Simulation summary

When Ta4CoP [P4/mcc] is calculated with r²SCAN, the net magnetic moment is 0.00 μB/atom.
Experimentally, HgSe (F-43m) has a band gap of 0.0 eV (zero-gap material). We ran HSE on tetragonal HgSe [I4/m, #87] and found that its computed least direct gap is 2.08 eV.
We ran r²SCAN on CNb2Sn MAX phase and found that its net magnetic moment is 0.00 μB/atom.
We ran r²SCAN on beta-BaCu2S2 and found that its net magnetic moment is 0.00 μB/atom.